TiAlSb2 (space group P-4m2) by DFT (PBE) => computed band gap 0.00 eV